rev-vdW-DF2 run on Rh(C2H4)2 on the (111) surface of rhodium finished: d_min(Rh_ads-Rh_surf) = 2.43 angstrom, d(C_ads–Rh_surf), shortest = 2.17 angstrom, longest intra-adsorbate Rh-C bond length = 2.16 angstrom, maximum C-C bond length within the adsorbate = 1.46 angstrom
r2SCAN run on H interstitial in amorphous In-Sn-Zn-O (In:Sn:Zn = 3:1:2), charge +1, H bonded to an O whose In neighbours lie at 2.16 and 2.36 Å, next O at 2.09 Å from the H (remark: a learned potential made the glass; this method's wavenumbers just missed their lab check) finished: harmonic ν(O-H) = 3541 cm-1, O–H bond length = 0.978 angstrom, Bader atomic charge of H = 0.60 e
HISS run on oxygen vacancy near the a-SiO2/a-InGaZnO4 interface, site in the amorphous SiO2 film, 5.6 Å off interface 2, CN = 2 (Si) (remark: one site in one model; not converged with the cell's size; the same calculation in HSE06 missed its lab check) finished: E_t − E_v (+2/0), a-InGaZnO4 = 2.97 eV
TASK on r2SCAN geometries run on β-Ga2O3:F (C2/m) with [F] = 1.6×10²¹ cm⁻³ (2.78% of the O sites), periodic supercell, dopant charge state q = 0, site next to 3 Ga (1 on tetrahedral sites), undoped r2SCAN cell parameters, site point group m, SOC not included (remark: the same calculation in HSE06 missed its lab check; another form is close in energy, and other methods may prefer it) finished: Burstein–Moss shift of the undoped host at the same electron concentration in the rigid-band approximation = 1.293 eV, m*_e,opt of the undoped host in the RBA at matched carrier density = 0.492 m_e, rigid-band unscreened plasma energy of the pristine host at equal electron density = 2.11 eV